First-principles data

Calculations on Mg2La3Au3Sn (Amm2) with HSE yield an electronic density of states near the Fermi level (within about 0.2 eV) of 0.501 states/eV per atom.
Calculations on a Be2CaP2(10-11) slab (P-3m1, no. 164) (film thickness 8.7 Å) with LDA yield an ionization potential of 4.09 eV.
Calculations on a neutral Se vacancy (site 2 of 2) in ZrSe2Br2 (C2/m) (30-atom cell, from the pure elements) with vdW-DF (remark: doubtful: it includes the strain energy of another functional's geometry) yield an E_form of -0.11 eV.
With r²SCAN, we obtain for the neutral Va_{Sb} defect in NaCl-type lanthanum antimonide (cell size N_atoms = 32) an electronic density of states near the Fermi level (within about 0.4 eV) of 0.298 states/eV per atom.
With GGA-PBEsol, we obtain for Ge2Pd5Sc (Immm, no. 71) an electronic density of states near the Fermi level (within about 0.4 eV) of 0.444 states/eV per atom.
Calculations on the P_{O} defect in infinite-layer CaCuO2 (1-in-16 replacement) with GGA-PBEsol yield a substitutional energy of 5.50 eV.
Calculations on the neutral Va_{Te} defect (next to 2 Ni) in NiSnTe4 (P2/m, no. 10) (relative to the pure elements, supercell of 24 atoms) with LDA (remark: doubtful: it includes the strain energy of another functional's geometry) yield an E_form of 1.08 eV.
Calculations on Y3Ru4Bi (C2/m) with PBEsol+DMFT yield a largest lasting magnetic moment of any d shell in the paramagnetic regime of 0.081 μB, a maximum short-time (τ = 0) d-shell moment of 1.446 μB and a mass enhancement m*/m of 1.126.
With HSE, we obtain for an AuLaSiZn2(010) slab (Imm2, no. 44) (film thickness 12.7 Å) a calculated electronic band gap of 0.00 eV.
With HSE06+D3, we obtain for In3GaTeSe2S (P2/m) an average volume per atom of 29.5 A^3/atom.
Calculations on the neutral Va_{Mn} defect (next to 12 Ni) in CoMn2Ni5 (P4/mmm, no. 123) (cell size N_atoms = 32) with GGA-PBEsol yield an electronic density of states near the Fermi level (within about 0.4 eV) of 1.437 states/eV per atom, a spin polarisation near the Fermi level of 12.87 %, a M_tot per cell of 32.1 μB and a highest spin moment of any atom of 2.980 μB.
In experiments on Tl3AsSe3 (R3m), the band gap is 1.3 eV. Calculations on Tl3AsSe3 (thallium arsenic selenide) (R3m, no. 160) with r²SCAN yield a calculated direct band gap of 1.000 eV.
With HSE, we obtain for a neutral Y-on-La antisite (site 1 of 2) in La2Y2Sc2O9 (Cm) (30-atom cell, from the pure elements) (remark: doubtful: it includes the strain energy of another functional's geometry) an E_form of -0.38 eV.
With PET-OMat-S (machine-learned potential), we obtain for Ag3CuHf2P4 (Cm, no. 8) a θD from elastic constants of 285.7 K.
Calculations on a neutral Ni-on-Ga antisite (site 3 of 3) in Ca2Ni3CuGa4 (P-4m2) (30-atom cell, from the pure elements) with GGA-PBEsol yield an E_form of 1.03 eV.
Calculations on a Bi4MgSr2Zn(100) slab (I-4m2, no. 119) (film thickness 6.8 Å) with HSE yield a work function φ of 4.18 eV.